Formula; Symmetry; Case; Method; Result
Fe2MnNi5Pd4; P4mm, no. 99; (110)-plane biaxial strain: -3.6%, cell clamped out of plane; DFT-PBEsol; magnetization M 1.16 μ_B/atom
Sc5Si3; P6_3/mcm, no. 193; -; DFT-PBE; near-Fermi-level density of states (DOS, window half-width ≈ 0.4 eV) 0.703 states/eV per atom
alpha-GaN; -; (11-20)-plane biaxial strain: +3%, cell clamped out of plane; PBE+D3(BJ); "strain energy per atom 25.41 meV/atom; average in-plane stress (tensile positive) 11.55 GPa"
HfPb3Se9Zr2; P3m1, no. 156; -; B3LYP; computed bandgap 1.22 eV